Relaxed structures from a DFT study of In on Al's site near the interface of amorphous Al2O3 on amorphous In3GaZn2O8

They can include metastable forms and reference structures, such as a clean host or a free molecule. Learned potentials proposed many of the starting structures, and made any amorphous part.

A periodic cell (Al51Ga10In31O158Zn20), relaxed in r2SCAN:
270
Lattice="11 0 0 0 11 0 0 0 26.1985" pbc="T T T"
O 0.325 10.041 0.235
O 7.548 9.456 0.25
In 8.226 3.503 0.434
O 5.549 7.159 0.64
In 2.566 3.731 0.674
Zn 6.947 0.214 0.826
Zn 3.597 0.318 0.786
O 9.228 5.163 1.029
Ga 5.737 5.267 1.055
In 3.468 7.443 1.128
In 9.398 9.086 1.093
O 5.983 3.164 1.159
O 1.311 7.711 1.175
O 3.863 5.209 1.428
In 0.091 6.007 1.447
Zn 0.052 2.402 1.649
O 9.184 2.221 1.725
O 3.273 9.656 1.758
O 3.293 2.016 1.919
Zn 1.339 9.695 1.976
O 1.043 3.959 2.293
O 5.856 0.094 2.441
O 9.45 7.475 2.425
O 0.868 0.772 2.577
O 8.854 10.505 2.579
Zn 8.46 5.718 2.733
In 5.334 2.1 2.806
O 6.528 5.619 2.764
O 3.946 7.25 3.184
Zn 4.143 5.182 3.432
Ga 10.325 0.079 3.518
Ga 2.341 1.532 3.482
Zn 8.874 2.725 3.549
O 0.575 6.501 3.636
O 0.242 9.426 3.643
In 4.293 9.45 3.585
O 7.167 1.961 3.946
O 9.446 4.5 4.03
Ga 10.196 7.725 4.139
O 4.718 3.515 4.205
O 6.163 8.915 4.217
In 7.271 10.694 4.16
O 3.562 0.371 4.277
In 0.654 4.426 4.337
Zn 2.319 7.116 4.31
O 10.052 1.497 4.609
In 6.423 6.883 4.584
O 2.665 5.284 4.829
O 1.779 2.573 4.893
O 8.545 7.128 5.029
O 2.956 8.715 5.231
Zn 1.187 9.483 5.38
In 6.32 2.877 5.633
O 8.851 10.16 5.581
O 6.853 4.995 5.689
O 10.853 8.097 5.915
O 6.341 0.488 5.983
Zn 4.308 0.508 6.053
In 8.964 4.995 6.077
In 3.152 3.898 6.204
O 0.118 4.842 6.327
O 5.166 6.939 6.283
In 9.174 1.044 6.478
Zn 1.192 1.588 6.527
O 4.519 2.381 6.615
O 8.146 2.954 6.742
In 8.88 8.415 6.871
O 1.201 10.659 6.857
Zn 0.395 6.57 7.082
In 3.897 8.262 7.142
Zn 5.871 5.487 7.329
O 10.63 1.972 7.528
O 4.294 10.309 7.612
O 2.128 2.849 7.733
O 9.37 6.431 7.665
O 1.8 7.764 7.873
O 7.171 8.747 8.028
In 6.431 10.764 8
O 4.175 4.733 8.078
Ga 0.941 9.475 8.21
O 8.361 0.554 8.375
In 4.001 2.563 8.703
In 7.788 2.78 8.846
O 10.183 9.159 8.774
O 5.954 1.728 8.891
O 6.837 4.826 8.92
In 0.388 3.042 9.092
Zn 8.637 5.609 9.261
O 4.376 8.056 9.264
O 9.451 3.861 9.694
Zn 2.294 7.512 9.819
O 1.805 9.669 9.838
In 3.94 10.132 9.861
O 3.247 1.101 9.997
In 6.571 8.211 9.98
In 4.84 5.212 10.057
In 9.28 0.085 10.157
O 6.059 10.265 10.189
Ga 10.169 8.058 10.327
O 10.849 1.374 10.39
O 1.846 3.747 10.384
O 8.513 7.215 10.409
O 0.54 6.911 10.606
Zn 1.484 0.453 10.658
O 4.644 3.257 10.709
Zn 5.967 1.622 10.896
O 7.96 1.674 10.86
O 3.214 6.314 11.053
O 6.025 6.497 11.171
O 9.87 9.532 11.493
Ga 3.014 2.748 11.556
In 9.249 2.95 11.835
In 1.441 5.314 11.838
O 3.719 9.559 11.995
Zn 7.898 6.373 12.129
O 2.102 1.297 12.315
In 4.484 7.499 12.287
O 10.838 4.035 12.414
O 7.973 4.529 12.586
O 6.25 8.63 12.587
O 5.278 1.277 12.66
O 2.904 4.08 12.835
Zn 5.492 10.393 12.755
O 10.007 1.417 13.277
Ga 9.923 8.987 13.272
O 8.698 7.592 13.456
Ga 0.824 1.462 13.581
In 2.44 9.502 13.625
O 0.619 8.4 13.709
O 0.916 5.683 14.007
O 3.374 7.554 13.977
Al 10.946 4.253 14.141
Ga 5.88 2.093 14.168
O 5.68 3.937 14.22
Al 7.529 4.235 14.269
O 7.692 2.434 14.442
Zn 3.834 4.497 14.357
In 7.121 8.547 14.506
O 6.338 10.495 14.621
O 1.291 10.978 14.566
O 0.923 2.907 14.71
O 9.403 9.956 14.782
Al 0.756 7.113 14.931
O 9.446 4.52 15.048
In 9.134 1.105 15.194
O 7.279 5.735 15.312
O 3.023 9.4 15.701
O 10.208 7.282 15.831
Al 3.626 7.66 15.819
O 5.588 7.726 15.846
O 5.23 1.617 15.892
O 4.038 5.793 15.873
Al 8.953 6.016 15.947
Al 6.12 0.106 16.24
O 1.915 6.907 16.216
O 3.008 3.549 16.253
Al 5.761 5.883 16.342
Al 9.749 8.985 16.263
Al 1.796 10.553 16.256
Al 1.215 2.668 16.46
O 8.06 8.475 16.534
O 10.378 2.098 16.669
Al 2.379 5.215 16.681
O 7.801 0.432 16.764
O 2.044 1.175 16.865
Al 4.546 2.915 16.934
O 0.251 9.76 16.924
O 0.662 4.33 17.039
O 5.741 4.221 17.206
O 5.417 9.903 17.308
Al 9.768 3.629 17.376
Al 6.499 8.327 17.387
O 8.886 5.233 17.542
O 8.033 2.947 17.796
O 6.563 6.49 17.877
O 3.859 7.774 17.858
Al 7.258 4.535 18.13
O 2.565 10.294 18.206
Al 7.905 1.288 18.308
Al 4.062 9.435 18.324
O 4.193 2.094 18.438
O 2.588 5.309 18.438
Al 2.549 1.172 18.683
Al 0.802 9.645 18.654
O 1.427 2.582 18.837
Al 2.707 6.976 18.938
O 6.444 0.712 19.141
Al 1.149 4.375 19.08
O 1.334 8.033 19.111
O 6.869 8.858 19.06
O 10.188 3.504 19.171
O 9.304 0.904 19.338
O 10.141 9.08 19.291
O 0.094 5.751 19.442
Al 10.869 1.868 19.54
O 0.74 0.208 19.573
O 7.513 4.729 19.91
In 7.226 7.032 19.898
Al 10.766 7.446 19.933
Al 5.049 1.617 19.955
Al 9.489 5.018 20.004
O 4.511 9.384 20.131
Al 6.365 10.138 20.214
Al 9.461 10.374 20.245
O 9.123 6.783 20.276
O 3.341 0.927 20.371
O 3.284 6.856 20.599
O 1.829 4.325 20.93
O 5.889 2.834 21.008
O 5.67 6.299 20.973
O 7.941 10.277 21.06
O 0.409 1.906 21.29
Al 4.724 7.795 21.319
O 5.536 0.378 21.366
Al 6.085 4.604 21.366
Al 0.914 0.189 21.462
Al 3.775 10.545 21.457
O 0.252 7.426 21.64
O 2.079 9.857 21.566
O 9.899 4.568 21.667
Al 2.926 5.507 21.691
O 10.377 10.397 21.74
O 6.231 8.677 21.859
Al 1.346 3.098 22.104
Al 6.489 1.656 22.338
O 4.305 4.532 22.263
Al 1.724 8.161 22.432
Al 0.142 5.754 22.566
O 3.617 8.295 22.642
Al 7.524 9.572 22.625
O 8.146 2.287 22.721
O 7.173 4.859 22.84
O 1.91 6.297 22.904
O 2.721 2.363 23.016
Al 8.817 4.103 22.989
O 3.964 10.912 23.289
O 0.664 4.043 23.385
Al 10.423 10 23.441
O 6.953 0.049 23.535
O 0.96 0.395 23.453
Al 4.088 3.354 23.549
O 8.944 8.897 23.462
O 5.555 2.367 23.711
O 9.789 5.89 23.751
Al 2.605 0.809 23.882
O 0.719 8.804 23.883
O 4.955 6.392 24.138
Al 8.571 1.548 24.296
Al 6.514 5.742 24.251
Al 4.105 7.864 24.26
Al 9.208 7.377 24.415
Al 5.373 10.774 24.365
O 9.799 0.308 24.6
O 9.34 3.349 24.62
O 7.516 7.099 24.847
O 5.354 9.066 24.818
Al 0.072 3.818 25.001
O 3.974 3.343 25.33
Al 0.505 0.573 25.39
O 2.778 8.034 25.381
O 2.326 0.558 25.563
Al 5.659 2.548 25.608
O 6.574 4.593 25.596
Al 0.98 8.387 25.643
O 7.443 1.767 25.659
O 10.223 7.75 25.804
Al 6.52 8.196 25.838
O 5.17 0.728 25.851
O 0.449 2.298 25.888
O 0.999 4.934 26.003

A periodic cell (Al51Ga10In31O158Zn20, charge -1, net moment 1 μB), relaxed in r2SCAN:
270
Lattice="11 0 0 0 11 0 0 0 26.1985" pbc="T T T"
O 7.551 9.464 0.229
O 0.325 10.045 0.215
In 8.209 3.516 0.438
O 5.537 7.165 0.616
In 2.565 3.731 0.672
Zn 6.968 0.225 0.825
Zn 3.597 0.321 0.781
O 9.227 5.175 1.005
Ga 5.73 5.275 1.044
O 5.98 3.162 1.143
In 3.455 7.449 1.121
In 9.397 9.084 1.087
O 1.297 7.714 1.157
O 3.859 5.214 1.415
In 0.096 5.998 1.45
Zn 0.045 2.398 1.645
O 9.175 2.228 1.714
O 3.268 9.656 1.743
O 3.285 2.016 1.908
Zn 1.333 9.699 1.972
O 1.034 3.962 2.278
O 5.857 0.102 2.418
O 9.449 7.476 2.416
O 0.86 0.77 2.569
O 8.851 10.513 2.561
O 6.529 5.62 2.742
Zn 8.461 5.721 2.723
In 5.33 2.102 2.8
O 3.931 7.251 3.173
Zn 4.145 5.189 3.429
Ga 10.316 0.073 3.525
Ga 2.336 1.526 3.479
Zn 8.87 2.724 3.547
O 0.572 6.498 3.625
O 0.238 9.423 3.637
In 4.282 9.444 3.584
O 7.163 1.96 3.941
O 9.443 4.502 4.017
Ga 10.196 7.722 4.136
O 4.719 3.519 4.193
O 6.165 8.91 4.185
In 7.263 10.694 4.154
O 3.564 0.37 4.267
In 0.65 4.42 4.333
Zn 2.314 7.115 4.319
O 10.052 1.502 4.604
In 6.425 6.882 4.582
O 2.659 5.28 4.818
O 1.776 2.571 4.889
O 8.548 7.126 5.024
O 2.954 8.715 5.233
Zn 1.184 9.483 5.381
In 6.314 2.875 5.632
O 8.858 10.161 5.565
O 6.849 4.994 5.683
O 10.858 8.091 5.911
O 6.337 0.481 5.982
Zn 4.303 0.501 6.052
In 8.96 4.995 6.071
In 3.146 3.906 6.208
O 0.113 4.836 6.324
O 5.168 6.945 6.284
In 9.167 1.044 6.475
Zn 1.194 1.584 6.528
O 4.509 2.377 6.607
O 8.144 2.955 6.742
In 8.881 8.417 6.868
O 1.205 10.654 6.863
Zn 0.392 6.564 7.087
In 3.891 8.258 7.152
Zn 5.873 5.492 7.328
O 10.63 1.955 7.533
O 4.289 10.31 7.625
O 2.121 2.853 7.738
O 9.369 6.432 7.664
O 1.794 7.757 7.889
O 7.173 8.754 8.03
In 6.426 10.765 8.007
O 4.175 4.729 8.075
Ga 0.937 9.47 8.218
O 8.355 0.564 8.381
In 3.999 2.559 8.698
In 7.787 2.783 8.848
O 10.179 9.155 8.787
O 5.948 1.727 8.895
O 6.836 4.826 8.923
In 0.379 3.045 9.087
Zn 8.636 5.615 9.26
O 4.374 8.05 9.281
O 9.452 3.869 9.713
Zn 2.291 7.499 9.832
O 1.798 9.674 9.85
In 3.93 10.137 9.865
O 3.227 1.113 10.008
In 6.571 8.205 9.979
In 4.84 5.215 10.053
In 9.261 0.079 10.171
O 6.05 10.263 10.216
Ga 10.172 8.055 10.34
O 10.821 1.392 10.417
O 1.817 3.74 10.407
O 8.517 7.207 10.429
O 0.544 6.91 10.644
Zn 1.455 0.453 10.66
O 4.637 3.259 10.712
Zn 5.963 1.643 10.901
O 7.952 1.689 10.879
O 3.211 6.299 11.07
O 6.033 6.481 11.193
Ga 3.004 2.73 11.544
O 9.883 9.525 11.517
In 9.272 2.951 11.837
In 1.434 5.301 11.864
O 3.723 9.548 11.999
Zn 7.897 6.364 12.143
O 2.094 1.279 12.322
In 4.487 7.49 12.288
O 10.822 4.055 12.488
O 6.257 8.62 12.605
O 5.274 1.266 12.665
O 8.009 4.53 12.659
Zn 5.51 10.385 12.712
O 2.889 4.049 12.843
O 10.012 1.421 13.304
Ga 9.932 8.964 13.284
O 8.705 7.57 13.489
Ga 0.832 1.454 13.598
In 2.441 9.49 13.619
O 0.625 8.379 13.738
O 3.377 7.546 13.982
O 0.949 5.656 14.078
Ga 5.881 2.045 14.185
O 5.657 3.897 14.236
Al 10.965 4.236 14.217
Al 7.47 4.204 14.294
Zn 3.815 4.466 14.362
O 7.688 2.422 14.486
In 7.134 8.565 14.508
O 6.352 10.514 14.623
O 1.288 10.956 14.569
O 0.942 2.878 14.748
O 9.4 9.94 14.794
Al 0.769 7.104 14.965
In 9.155 1.097 15.211
O 9.523 4.466 15.248
O 7.294 5.684 15.355
O 3.044 9.398 15.701
Al 3.639 7.657 15.814
O 5.603 7.712 15.844
O 5.237 1.603 15.918
O 4.043 5.785 15.865
O 10.224 7.273 15.865
Al 8.95 6.029 16.009
O 1.935 6.92 16.247
Al 1.809 10.541 16.247
Al 6.136 0.099 16.253
O 3.021 3.541 16.266
Al 9.758 8.977 16.274
Al 5.757 5.873 16.357
Al 1.237 2.653 16.505
O 8.073 8.438 16.542
O 10.401 2.076 16.706
Al 2.392 5.213 16.677
O 7.82 0.416 16.776
O 2.075 1.153 16.861
Al 4.551 2.905 16.948
O 0.263 9.756 16.921
O 0.688 4.341 17.035
O 5.731 4.219 17.23
Al 9.772 3.668 17.284
O 5.43 9.889 17.308
Al 6.505 8.311 17.39
O 8.888 5.272 17.621
O 8.037 2.964 17.757
O 6.551 6.487 17.891
O 3.878 7.764 17.86
Al 7.255 4.537 18.143
O 2.578 10.28 18.213
Al 7.914 1.31 18.298
Al 4.073 9.425 18.32
O 4.191 2.085 18.448
O 2.604 5.305 18.436
Al 0.812 9.65 18.649
Al 2.549 1.155 18.685
O 1.437 2.585 18.789
Al 2.705 6.975 18.925
O 6.45 0.725 19.13
O 10.201 3.519 19.122
Al 1.145 4.38 19.053
O 1.336 8.037 19.102
O 6.883 8.86 19.056
O 9.303 0.918 19.335
O 10.147 9.095 19.282
O 0.111 5.766 19.43
O 0.753 0.226 19.543
Al 10.867 1.883 19.493
O 7.498 4.72 19.919
Al 9.493 5.025 19.947
In 7.221 7.038 19.916
Al 10.767 7.455 19.918
Al 5.047 1.614 19.96
O 4.519 9.382 20.124
O 9.124 6.788 20.24
Al 6.368 10.146 20.195
Al 9.455 10.384 20.235
O 3.331 0.926 20.38
O 3.276 6.864 20.591
O 1.828 4.323 20.909
O 5.887 2.827 21.009
O 5.655 6.292 20.96
O 7.937 10.281 21.051
O 0.412 1.92 21.252
Al 4.72 7.792 21.313
Al 0.919 0.205 21.438
O 5.534 0.371 21.351
Al 6.086 4.599 21.353
O 2.069 9.855 21.541
Al 3.77 10.536 21.452
O 9.893 4.581 21.627
O 0.24 7.44 21.626
Al 2.921 5.505 21.672
O 10.38 10.415 21.72
O 6.241 8.655 21.847
Al 1.337 3.104 22.087
O 4.299 4.531 22.246
Al 6.493 1.648 22.339
Al 1.718 8.168 22.415
Al 0.129 5.762 22.534
O 3.614 8.31 22.63
Al 7.516 9.575 22.615
O 8.148 2.294 22.711
O 7.169 4.867 22.827
O 1.899 6.3 22.878
O 2.713 2.378 23.006
Al 8.822 4.13 22.967
O 3.957 10.919 23.276
O 0.963 0.408 23.426
O 0.644 4.049 23.364
O 8.944 8.909 23.44
Al 10.424 10.014 23.421
O 6.929 0.044 23.512
Al 4.086 3.361 23.538
O 5.55 2.37 23.699
O 9.767 5.901 23.712
Al 2.602 0.823 23.87
O 0.719 8.817 23.864
O 4.947 6.397 24.104
Al 6.507 5.75 24.237
Al 4.098 7.867 24.25
Al 8.599 1.592 24.294
Al 9.199 7.387 24.395
Al 5.364 10.777 24.357
O 9.803 0.324 24.578
O 9.339 3.369 24.604
O 7.506 7.113 24.824
O 5.345 9.07 24.805
Al 0.074 3.822 24.991
O 3.971 3.348 25.317
Al 0.506 0.576 25.381
O 2.768 8.032 25.363
O 2.325 0.566 25.548
O 7.447 1.776 25.64
Al 5.655 2.547 25.597
O 6.566 4.604 25.582
Al 0.971 8.391 25.629
O 5.166 0.734 25.837
O 10.215 7.76 25.777
Al 6.515 8.206 25.828
O 0.437 2.299 25.874
O 1.003 4.937 25.986

A periodic cell (Al51Ga10In31O158Zn20), relaxed in HSE06:
270
Lattice="11 0 0 0 11 0 0 0 26.1985" pbc="T T T"
O 7.55 9.449 0.246
O 0.321 10.033 0.228
In 8.23 3.505 0.428
O 5.539 7.184 0.626
In 2.597 3.733 0.685
Zn 6.943 0.202 0.816
Zn 3.597 0.315 0.779
O 9.254 5.141 1.04
Ga 5.751 5.303 1.049
O 6.005 3.158 1.139
In 3.466 7.452 1.117
In 9.389 9.069 1.086
O 1.309 7.689 1.151
O 3.885 5.21 1.422
In 0.108 5.986 1.438
Zn 0.064 2.393 1.631
O 9.192 2.235 1.719
O 3.271 9.652 1.762
O 3.305 2.01 1.923
Zn 1.336 9.69 1.966
O 1.062 3.947 2.292
O 5.868 0.107 2.439
O 9.471 7.469 2.409
O 0.874 0.772 2.583
O 8.862 10.481 2.583
Zn 8.477 5.711 2.736
In 5.366 2.104 2.78
O 6.539 5.653 2.755
O 3.927 7.247 3.164
Zn 4.148 5.162 3.429
Ga 10.331 0.068 3.508
Ga 2.354 1.522 3.486
Zn 8.887 2.695 3.552
O 0.58 6.481 3.62
O 0.251 9.42 3.64
In 4.271 9.429 3.592
O 7.172 1.947 3.954
O 9.452 4.479 4.033
Ga 10.21 7.715 4.12
O 4.748 3.491 4.175
O 6.146 8.919 4.203
In 7.266 10.688 4.165
O 3.537 0.334 4.292
In 0.66 4.416 4.325
Zn 2.326 7.084 4.307
O 10.047 1.461 4.618
In 6.441 6.895 4.589
O 2.681 5.251 4.835
O 1.782 2.565 4.892
O 8.549 7.129 5.003
O 2.946 8.687 5.232
Zn 1.188 9.473 5.389
In 6.317 2.88 5.616
O 8.825 10.163 5.601
O 6.863 4.992 5.681
O 10.843 8.088 5.896
Zn 4.331 0.509 6.049
O 6.351 0.49 5.995
In 8.969 4.971 6.063
In 3.118 3.883 6.234
O 0.12 4.849 6.296
O 5.173 6.938 6.268
In 9.162 1.039 6.489
Zn 1.17 1.585 6.531
O 4.522 2.394 6.608
O 8.12 2.943 6.746
In 8.886 8.401 6.846
O 1.168 10.652 6.865
Zn 0.378 6.569 7.072
In 3.897 8.251 7.124
Zn 5.862 5.47 7.312
O 10.603 2.032 7.493
O 9.35 6.408 7.638
O 4.319 10.283 7.596
O 2.128 2.821 7.756
O 1.793 7.758 7.86
O 7.181 8.741 7.981
In 6.446 10.755 7.999
O 4.167 4.717 8.075
Ga 0.934 9.463 8.215
O 8.366 0.556 8.4
In 4.01 2.536 8.698
In 7.779 2.779 8.844
O 10.185 9.128 8.765
O 5.96 1.719 8.915
O 6.82 4.819 8.917
In 0.366 3.011 9.105
Zn 8.628 5.595 9.248
O 4.38 8.029 9.222
O 9.433 3.842 9.705
Zn 2.256 7.518 9.812
O 1.826 9.645 9.826
In 3.961 10.098 9.84
In 6.552 8.161 9.887
O 3.287 1.054 9.963
In 4.799 5.224 10.04
In 9.264 0.11 10.194
O 6.07 10.192 10.165
O 10.886 1.312 10.333
Ga 10.134 8.066 10.326
O 1.789 3.782 10.386
O 8.488 7.205 10.397
Zn 1.538 0.446 10.65
O 0.506 6.926 10.624
O 4.593 3.274 10.697
Zn 5.947 1.659 10.912
O 7.961 1.694 10.882
O 3.188 6.331 11.041
O 5.987 6.517 11.136
O 9.832 9.533 11.497
Ga 2.964 2.831 11.56
In 1.394 5.348 11.841
In 9.201 2.991 11.873
O 3.701 9.556 12.001
Zn 7.849 6.421 12.141
O 2.096 1.362 12.291
In 4.457 7.502 12.277
O 10.82 4.029 12.425
O 7.95 4.567 12.614
O 5.32 1.26 12.674
O 6.201 8.588 12.666
O 2.887 4.155 12.832
Zn 5.484 10.372 12.772
O 10.017 1.441 13.289
Ga 9.908 8.998 13.283
O 8.673 7.625 13.472
Ga 0.835 1.48 13.58
In 2.439 9.474 13.643
O 0.604 8.416 13.732
O 0.862 5.709 13.987
O 3.373 7.546 13.983
Al 10.938 4.256 14.15
Ga 5.896 2.072 14.188
O 5.673 3.916 14.239
Al 7.511 4.24 14.288
O 7.704 2.443 14.439
Zn 3.834 4.484 14.372
In 7.102 8.554 14.539
O 1.339 10.996 14.55
O 6.35 10.508 14.643
O 0.935 2.923 14.714
O 9.419 9.98 14.793
Al 0.738 7.118 14.941
O 9.447 4.519 15.068
In 9.138 1.119 15.197
O 7.277 5.727 15.338
O 3.013 9.386 15.71
O 10.192 7.289 15.843
Al 3.619 7.649 15.827
O 5.244 1.618 15.911
O 4.04 5.792 15.891
O 5.585 7.72 15.869
Al 8.952 6.008 15.96
O 1.908 6.886 16.209
Al 6.134 0.109 16.264
O 3.019 3.549 16.259
Al 9.745 8.997 16.264
Al 1.8 10.557 16.252
Al 5.759 5.884 16.366
Al 1.215 2.671 16.465
O 8.052 8.504 16.542
O 10.38 2.11 16.66
Al 2.386 5.21 16.696
O 7.813 0.451 16.771
O 2.039 1.177 16.869
Al 4.555 2.916 16.946
O 0.255 9.762 16.921
O 0.673 4.329 17.048
O 5.745 4.223 17.226
O 5.419 9.902 17.317
Al 9.775 3.631 17.383
Al 6.497 8.327 17.399
O 8.897 5.233 17.556
O 8.044 2.954 17.808
O 6.575 6.49 17.887
O 3.851 7.773 17.863
Al 7.267 4.537 18.139
O 2.567 10.3 18.204
Al 7.913 1.296 18.317
Al 4.06 9.434 18.323
O 4.197 2.093 18.444
O 2.589 5.311 18.449
Al 2.554 1.173 18.684
Al 0.807 9.649 18.651
O 1.432 2.582 18.841
Al 2.704 6.977 18.946
O 6.451 0.715 19.143
Al 1.149 4.375 19.084
O 1.336 8.037 19.114
O 6.854 8.844 19.073
O 10.202 3.508 19.175
O 9.316 0.913 19.337
O 10.15 9.086 19.289
O 0.103 5.754 19.448
Al 10.88 1.872 19.545
O 0.744 0.209 19.574
O 7.516 4.733 19.915
In 7.229 7.024 19.899
Al 10.77 7.45 19.931
Al 5.056 1.615 19.959
Al 9.497 5.026 19.997
O 4.505 9.388 20.129
Al 6.364 10.133 20.22
Al 9.473 10.382 20.239
O 9.125 6.788 20.253
O 3.346 0.928 20.37
O 3.3 6.851 20.598
O 1.836 4.328 20.934
O 5.89 2.839 21.014
O 5.688 6.308 20.995
O 7.95 10.28 21.045
O 0.425 1.907 21.29
Al 4.728 7.802 21.319
O 5.54 0.385 21.36
Al 6.089 4.607 21.38
Al 3.777 10.547 21.45
Al 0.921 0.19 21.46
O 0.252 7.429 21.636
O 2.083 9.859 21.568
O 9.899 4.577 21.662
Al 2.931 5.51 21.694
O 10.382 10.405 21.735
O 6.228 8.705 21.843
Al 1.351 3.103 22.105
Al 6.498 1.662 22.338
O 4.306 4.535 22.274
Al 1.723 8.163 22.429
Al 0.14 5.757 22.554
O 3.615 8.293 22.638
Al 7.527 9.588 22.61
O 8.149 2.301 22.724
O 7.174 4.862 22.852
O 1.905 6.3 22.895
O 2.719 2.373 23.028
Al 8.828 4.127 22.996
O 3.965 10.921 23.276
O 0.964 0.394 23.447
O 0.658 4.048 23.379
O 8.942 8.906 23.443
Al 10.423 10.002 23.43
O 6.953 0.056 23.518
Al 4.095 3.351 23.553
O 5.556 2.361 23.713
O 9.778 5.899 23.731
Al 2.605 0.809 23.875
O 0.716 8.806 23.875
O 4.962 6.409 24.141
Al 8.589 1.569 24.29
Al 6.517 5.755 24.254
Al 4.105 7.874 24.257
Al 5.376 10.786 24.343
Al 9.208 7.389 24.395
O 9.802 0.311 24.582
O 9.351 3.358 24.619
O 7.517 7.12 24.828
O 5.353 9.081 24.801
Al 0.09 3.796 24.998
O 3.989 3.337 25.333
Al 0.509 0.557 25.374
O 2.779 8.041 25.376
O 2.328 0.543 25.551
O 7.452 1.774 25.645
Al 5.666 2.529 25.606
O 6.598 4.638 25.619
Al 0.974 8.387 25.634
O 5.178 0.719 25.843
O 10.216 7.762 25.785
Al 6.514 8.206 25.816
O 0.445 2.273 25.874
O 1.019 4.896 26.009
